Computed values

compound, space group, system, theory, remark, result
Ni2Al3, P-3m1, "dissolved Bi, rich limits set by the pure elements or spontaneous vacancies, ignoring other compounds", RPBE on r²SCAN geometries, the same calculation in r2SCAN missed its lab check; this route is in doubt, "equilibrium activation energy for diffusion by the Ni vacancy mechanism, relative to its most stable site (Ni-rich limit) 6.38 eV; equilibrium activation energy for diffusion by the Al vacancy mechanism, relative to its most stable site (Ni-rich limit) 2.33 eV; equilibrium activation energy for diffusion by the Ni vacancy mechanism, relative to its most stable site (Al-rich limit) 2.41 eV; equilibrium activation energy for diffusion by the Al vacancy mechanism, relative to its most stable site (Al-rich limit) 3.33 eV"
Al1 Ni1, Pm-3m, "Cd solute, Δμ_i ≤ 0 and vacancy E_f ≥ 0 as the only bounds on the rich limits, no limits from other compounds", optB86b-vdW on r²SCAN geometries, the same calculation in r2SCAN missed its lab check; this route is in doubt, "equilibrium activation energy for diffusion by the Ni vacancy mechanism, relative to its most stable site (Ni-rich limit) 5.71 eV; equilibrium activation energy for diffusion by the Al vacancy mechanism, relative to its most stable site (Ni-rich limit) 2.52 eV; equilibrium activation energy for diffusion by the Ni vacancy mechanism, relative to its most stable site (Al-rich limit) 2.52 eV; equilibrium activation energy for diffusion by the Al vacancy mechanism, relative to its most stable site (Al-rich limit) 3.58 eV"
NiSi2, Fm-3m, "dissolved Ti, rich limits set by the pure elements or spontaneous vacancies, ignoring other compounds", r²SCAN, this method missed its lab check; this route is in doubt, "equilibrium activation energy for diffusion by the Ni vacancy mechanism, relative to its most stable site (Ni-rich limit) 5.54 eV; equilibrium activation energy for diffusion by the Ni vacancy mechanism, relative to its most stable site (Si-rich limit) 4.69 eV"
Ni2 Si1, Pnma, "In solute, Δμ_i ≤ 0 and vacancy E_f ≥ 0 as the only bounds on the rich limits, no limits from other compounds", PBEsol on r²SCAN geometries, the same calculation in r2SCAN missed its lab check, "equilibrium activation energy for diffusion by the Ni vacancy mechanism, relative to its most stable site (Ni-rich limit) 5.26 eV; equilibrium activation energy for diffusion by the Ni vacancy mechanism, relative to its most stable site (Si-rich limit) 1.51 eV"
Ni3 Si1, Pm-3m, "Be solute, Δμ_i ≤ 0 and vacancy E_f ≥ 0 as the only bounds on the rich limits, no limits from other compounds", PBEsol on r²SCAN geometries, the same calculation in r2SCAN missed its lab check; this route is in doubt, "equilibrium activation energy for diffusion by the Ni vacancy mechanism, relative to its most stable site (Ni-rich limit) 3.21 eV; equilibrium activation energy for diffusion by the Ni vacancy mechanism, relative to its most stable site (Si-rich limit) 2.03 eV"